## HCO adsorbed on Mo(110) precovered with 4.5 N(CH3)2 per nm², 1.12 nm² cell
r2SCAN+rVV10//rev-vdW-DF2 results
remark: the same calculation in rev-vdW-DF2 missed its lab check on clean surfaces
energy of formation from CH4(g), H2O(g) and H2(g): 0.62 eV
adsorption energy difference from the bare surface (positive if weaker): 0.37 eV

## rutile SnO2 (P42/mnm), Zn on Sn's site, charge -1, spin 1/2, about Cs symmetry, nucleus: Sn with 6 O at 2.00 to 2.13 Å, 2.13 Å from the atom with the most spin
HSE results
remark: the isotropic part lacks core polarization
isotropic ¹¹⁹Sn hyperfine coupling constant A_iso: 144 MHz
axial component b of the tin-119 hyperfine tensor (A∥ = A_iso + 2b): 5.55 MHz

## clean NiAl(110) surface, ordered monolayer of the alkyne C20H38 (R-C≡CH → RCC* + ½ H2, R = octadecyl), molecules packed at 3.46 per nm², 2 to a cell
optB88-vdW on rev-vdW-DF2 geometries results
remark: not checked against measurements; noisy by about 0.05 eV
surface work function prior to functionalisation: 4.90 eV

## SiO2(0001) α-quartz surface bearing 9.7 F atoms per square nanometre, after each of 4.2 O atoms per square nanometre was swapped for 2 F atoms, reaction O(surface) + F2(g) → 2 F(surface) + 1/2 O2(g), A = 1.44 nm² per surface cell
HSE06//r2SCAN+rVV10 results
remark: not checked against measurements
avg. reaction energy, zero to current coverage: -3.91 eV

## the reaction CH3CH2OH* → CH2CH2OH* + H* on Ir(111) precovered with 1.9 (Cp) per nm², 1.61 nm² cell
RPBE//rev-vdW-DF2 results
remark: the layer has a lower arrangement that the search missed; any barrier to entering the layer is left out
transition-state energy referenced to the vapour-phase reactant: 1.40 eV

## short-circuited Ru(0001)/Hf0.5Zr0.5O2(111)/Ru(0001) capacitor with a polar Pca2_1 film, 6 cation planes thick, ordered alloy, hcp Ru strained to fit the film, abrupt single-domain model, polarization counted from cubic fluorite, with Sr in place of all the outermost cations and 1 O removed for each outermost cation at its top interface, polarized toward the top interface, planes counted from the interface that the polarization points away from
r2SCAN+rVV10 results
remark: not checked against measurements
DOS at the Fermi level in cation layer 1: 0.094 per eV per cation
DOS at the Fermi level in cation layer 2: 0.0055 per eV per cation
DOS at the Fermi level in cation layer 3: 0.00026 per eV per cation
DOS at the Fermi level in cation layer 4: 0.00010 per eV per cation
DOS at the Fermi level in cation layer 5: 0.0024 per eV per cation
DOS at the Fermi level in cation layer 6: 0.051 per eV per cation

## manganese at the Σ13 (31-40)[0001] symmetric tilt boundary of hexagonal close-packed Ru, solute coverage of one atom per 0.83 nm²
r²SCAN results
remark: only its sign was checked against measurements; the host has moments that may be an artifact
Rice-Wang strengthening energy per solute atom (positive = strengthening, negative = embrittling), solute in its most stable site on either fracture surface: -0.59 eV
ΔW_sep per unit area with the solute on its preferred fracture surface, at the most stable site: -0.11 J m⁻²

## nitrogen dangling bond with two Si neighbours and one Ga neighbour plus an added H atom, near the interface of Si3N4 grown on the polar faces of Al0.25Ga0.75N, 1.1 Å into a-Si3N4 from interface 1, where Si3N4 meets the metal-polar (0001) face of Al0.25Ga0.75N
HSE results
remark: one site in one model; a lower structure may be missing; not checked against measurements
passivation reaction energy relative to H2 molecules, with the Fermi level at Al0.25Ga0.75N midgap (negative if exothermic): -1.81 eV

## 2H-MoTe2 (P63/mmc) with Hf on 4.17% of the Mo sites (5.4×10²⁰ cm⁻³), bulk layered crystal, periodic array of neutral dopants, at the undoped r2SCAN+rVV10 lattice, site symmetry mm2, no spin-orbit coupling
TASK on r2SCAN+rVV10 geometries results
remark: not checked against measurements; another form is close in energy, and other methods may prefer it
dopant-induced VB edge shift (host-core reference): 0.089 eV
VBM spectral weight: 69 %
projection of the VBM state onto Hf: 2.5 %
minority-minus-majority spin splitting of the valence band maximum (VBM): 0.208 eV
CBM shift upon doping, with host-core alignment: 0.026 eV
unfolded spectral weight of the conduction band minimum: 90 %

## a single Hf adatom at a B step (with a triangular microfacet) of Cu(111)
r2SCAN+rVV10 results
remark: this method missed its lab check on barriers; the adatom is metastable, as it's lower once it enters or rearranges the surface
diffusion barrier for hops on the terrace above the step: 0.057 eV
edge-diffusion activation barrier at the lower step edge (hop mechanism): 0.214 eV
barrier for adatom descent by rolling over the step edge, from the upper-edge site: 1.209 eV
ES barrier for descent by hopping, E_saddle(step) − E_saddle(terrace): 1.152 eV
activation energy for step descent via the exchange mechanism, starting at the upper edge: 0.068 eV
Ehrlich-Schwoebel (ES) barrier, exchange mechanism, as descent saddle minus terrace saddle: 0.010 eV

## pristine Rh(111), band of the antisymmetric Ru-C stretch of CH bonded to two C and Ru (mixed with the skeletal bend at CH bonded to two C and Ru; 2 modes per cell) at the reacting site after the step RuCp2 → Ru(C5H5)* + C5H5*, A_cell = 1.0 nm²
r2SCAN+rVV10 results
remark: not checked against measurements; the product may have lower forms
integrated IR absorption intensity per cell, polarised along the surface normal: 0.0 km/mol

## SiO2/strained-Si0.75Ge0.25(110) (in-plane lattice constant of Si), Si atom (bonded to 1 F at 1.62 Å and 3 Si at 2.34 to 2.37 Å; bonded to the added F; 1.0 Å into the Si0.75Ge0.25 from the interface) at a Si dangling bond (backed by three Si, a centre of the Pb family) with added F (charge 0; 0.3 Å into the Si0.75Ge0.25 from the interface) in a stack
PBEsol ΔSCF on HSE06 geometries results
remark: atoms' shifts narrowly missed their lab check; one small model of the interface; the frozen core made Si's shifts 12% too large in test molecules
ΔBE (Si 2p, same atom, with defect minus without): 0.87 eV
Si 2p initial-state shift referenced to the same atom without the defect: 0.78 eV
final-state contribution to the Si 2p core-level shift relative to the same atom without the defect: 0.09 eV